Calculated properties

BaLaAgS3 (C2/m), neutral La-on-Ag antisite, 36-atom cell, from the pure elements by vdW-DF2 (remark: doubtful: it includes the strain energy of another functional's geometry) => defect formation energy -1.4 eV
La4SnPTe2 (P2/m), neutral point defect Te_Sn, 32-atom cell, from the pure elements by MACE-MPA-0 (machine-learned potential) => defect formation energy -1.9 eV